Crystal & Case & Functional & Remark & Result \\
\hline
bare W(110) & C atom (bonded to H and 2 N, and to 2 W of the surface) of intact adsorbed 1,2,4-triazole, coverage 0.88 per nm² & r²SCAN+rVV10 & - & internuclear distance of the carbon-hydrogen bond 1.10 Å; distance from C to its nearest bonded N neighbour 1.43 Å; d$_{max}$(C–N) 1.50 Å; shortest adsorbate–surface C–W distance 2.38 Å; max. C-W bond length (adsorbate-substrate) 2.43 Å; vertical offset Δz from the highest non-H atom of the pre-adsorption surface 1.9 Å \\
Ca/Zr co-substituted wurtzite AlN with cation-site fractions of 8.33% Ca and 8.33% Zr & (0001) thin film under +3% biaxial strain, one quasirandom Al$_{40}$Ca$_{4}$Zr$_{4}$N$_{48}$ supercell & DFT-PBEsol & the same calculation in r2SCAN+rVV10 missed its lab check & squared thickness-mode coupling factor k_t² 24.3 % \\
scission of SiHI* into SiI* and H* on the (011) face of PtSi terminated by Si (axes b < a < c) & - & r²SCAN+rVV10//rev-vdW-DF2 & not checked against measurements & surface reaction energy ΔE, each adsorbate in its own cell -0.61 eV \\
water attack on Si(SiH$_{3}$)$_{2}$(OH)-H (a cluster analogue of silicon) with Si–H bond rupture in aqueous media & +3 explicit H2O, pure H2O, associative & ωB97M-V/C-PCM//B3LYP-D4 & this method missed its lab check; in ωB97M-V/SMD it lies below a neighboring minimum, so is no barrier from that side & free energy of TS1 with respect to the isolated reactants at 25 °C (Si–O formation with 2 H transfers) 98.1 kJ mol⁻¹ \\